[r2SCAN] Cu2 Se3 Zr1 (C2/m, #12), temperature: 600, carriers: electrons, doping: 19: n-type power factor anisotropy at 600 K (AMSET, best-axis peak over worst-axis value at the same doping) = 22.7, peak n-type ZT at 600 K with an assumed lattice thermal conductivity = 0.56, electron deformation potential = 1.4 eV, high-frequency dielectric constant used as input to AMSET = 10.8
[Boltzmann equation in PBEsol] Be1 Te4 Zn3 (P-43m, #215), temperature: 300, grain: 20: average lattice thermal conductivity at 300 K from the Boltzmann transport equation (PBEsol) = 16.45 W/(m K), lowest directional κL at 300 K from the PBEsol phonon Boltzmann transport equation = 16.45 W/(m K), PBEsol-BTE phonon thermal conductivity anisotropy factor (maximum/minimum) at T = 300 K = 1.00, PBEsol-BTE average phonon linewidth normalized by frequency at 300 K = 0.76 %, coherence fraction κC/κL at 300 K (PBEsol, BTE) = 0.79 %, orientation-averaged lattice thermal conductivity κ_lat including grain-boundary scattering (d = 20 nm, T = 300 K, PBEsol-BTE) = 2.64 W/(m K)
[anisotropic Eliashberg theory in r²SCAN] Ti2SiC (P63/mmc): anisotropic Eliashberg Tc (r2SCAN, with any spin-orbit correction) = 0.7 K
[r2SCAN] TaNb12In3 (Pmmm), (010) surface: specific surface energy = 2.18 J m-2
[r²SCAN, with a whole hole] zircon-type holmium phosphate, element: P, hole: whole: first-inflection energy of the phosphorus K absorption edge with a full 1s core hole = 2151.2 eV, position of the first P K-edge XANES peak (full core hole) = 2151.7 eV, P K-edge XANES first-peak cross section (full core hole) = 0.595 Mb, photon energy of the most intense P 1s NEXAFS resonance with a full core hole = 2151.7 eV
[r²SCAN+DMFT at 600 K with a fixed double counting, paramagnetic, from the conductivity under 0.5 eV] Mn4 Si2 Tb1 (P4_2/mnm, #136), double counting: fixed, bands: r2scan, kelvin: 600, wavelength: 5000: plasma energy from the DMFT conductivity integrated up to 0.5 eV = 3.42 eV
[HSE06] BOYS (R-3, #148): net magnetization = 0.00 μB per atom
[r2SCAN] CaNi3 (R-3m): second-largest principal plasma energy ħω_p as a fraction of the largest = 1, solar absorption efficiency of a flat surface = 38 %, visible light transmittance of a film 10 nm thick = 26 %, plasmonic figure of merit −ε′/ε″ at 633 nm = 0.32, reflectance at 633 nm = 60 %, ΔR between polarizations at 633 nm = 6 points
[r2SCAN] weberite-type Gd3NbO7 (Cmcm, #63) (remark: the magnetic order is undecided): net magnetization = 0.00 μB per atom
[r²SCAN+U] Ca1 Fe1 Mg1 Na1 O12 Si4 (C2, #5): cell volume per atom = 10.9 A^3/atom
[r2SCAN] alpha-titanium silicon carbide: D_calc = 4.51 g cm⁻³, formation energy with respect to competing phases = -10 meV/atom, energy of cohesion = 6.58 eV/atom, total DOS at the Fermi energy = 0.36 per eV per atom; vs lab value: density 4.51 g/cm³ (theoretical (fully dense))
[r2SCAN] alpha-molybdenum disilicide: line resistivity at 8 nm linewidth and 300 K (square cross-section, r2SCAN) = 26.6 μΩ-cm
[r²SCAN+rVV10] Ge3 La1 V1 (P6_3/mmc, #194): incompressibility = 94 GPa
[r²SCAN+rVV10] Be1 Hg1 Te2 (I-42d, #122), (103) surface: specific surface energy = 0.51 J m-2
[r2SCAN] Hf4 N3 (R3m, #160): width of the spectral range with hyperbolic behavior = 0.00 eV, metric chroma (C*) = 8, lightness in CIE L*a*b* colour space = 77, a* (+ red, − green) = 0.00, b* component in CIE L*a*b* color space = 8.4, minimum plasma frequency over polarization directions = 2.08 eV
[r2SCAN] Hf2 N4 Na1 Zr1 (R3m, #160): D_calc = 8.79 g cm⁻³, formation energy with respect to competing phases = 56 meV/atom, energy of cohesion = 6.51 eV/atom, total DOS at the Fermi energy = 0.16 per eV per atom
[r²SCAN+U] Ni2 O14 P4 Si1 (C2/c, #15): net magnetization = 0.00 μB per atom
[an independent-particle absorption spectrum (r²SCAN, shifted to HSE06's gap)] Ga1 O6 Y3 (Cmc2_1, #36): computed absorption onset offset E_onset − Eg = 0.25 eV, birefringence Δn at 589 nm = 0.034, real part of the complex refractive index at 589 nm = 1.93
[r²SCAN+rVV10] As2 Pd1 Pt1 Sr1 (P2_1/c, #14), (10-2) surface: work function φ = 4.50 eV
[r2SCAN] Ag1 O8 V3 (P2_1/m, #11): shear elastic modulus = 29 GPa, Young's modulus of elasticity = 75 GPa
[Boltzmann equation in the hybrid HSE06] Te4 Zr1 (P4/mcc, #124): mean phonon Γ/ω (HSE06, 300 K) = 1.3 %
[phonons alone in PBEsol, with the spins held in order, at 300 K] Co5 Ru1 (Amm2, #38): phonon-limited electron MFP at 300 K = 4.6 nm, phonon-limited electrical resistivity at 300 K = 19.47 μΩ-cm
[Boltzmann equation in PET-MAD, on a structure that the potential relaxed and DFT didn't] Al2 As4 Ca1 Sn1 (I-42m, #121), temperature: 300: mean lattice thermal conductivity κL at 300 K (BTE, machine learning potential) = 4.33 W/(m K), lattice thermal conductivity along the most conductive direction at 300 K from the Boltzmann transport equation with a machine-learned potential = 4.84 W/(m K), κL along the lowest-κ direction at 300 K (MLIP, BTE) = 3.30 W/(m K), κL,max/κL,min at 300 K (MLIP, BTE) = 1.47, isotopically pure mean κL at 300 K (MLIP, BTE) = 4.35 W/(m K), average phonon linewidth-to-frequency ratio at 300 K from the Boltzmann transport equation with a machine-learned interatomic potential = 1.31 %
[DD-r²SCANH with spin-orbit coupling] ordered Mg0.5Hg0.25Cd0.25S (I-42m, #121): computed band gap = 3.23 eV
[r2SCAN] La5 Si1 Te4 (I4/m, #87): ΔHf = -1.69 eV/atom
[r2SCAN] In1 La3 Te6 (Cmc2_1, #36): ΔHf = -1.51 eV/atom
[r²SCAN+rVV10] Mg2 Sb2 Sr1 (P-3m1, #164), (10-12) surface: specific surface energy = 0.73 J m-2
[r²SCAN+rVV10] Cd1 Mg2 S3 (Fdd2, #43), (100) surface: specific surface energy = 0.71 J m-2
[Boltzmann equation in r²SCAN+rVV10] Al4 Mn1 S8 Zn1 (P-4, #81) (remark: without scattering by spins): κL anisotropy (max/min) at 300 K from the r²SCAN phonon BTE = 1.09, lowest principal lattice thermal conductivity at 300 K from the phonon Boltzmann equation with r2SCAN force constants = 10.17 W/(m K), isotropically averaged lattice contribution to the thermal conductivity at 300 K (vdW-corrected r2SCAN) = 10.49 W/(m K)
[r2SCAN] Ge1 Ir1 Sc1 (P-62m, #189): net magnetization = 0.00 μB per atom
[r²SCAN+rVV10] In1 Sb4 Te7 (P-3m1, #164): incompressibility = 33 GPa
[r2SCAN] beta-diniobium carbide: lowest principal resistivity ρ_min at 300 K (phonon scattering only) = 30.50 μΩ-cm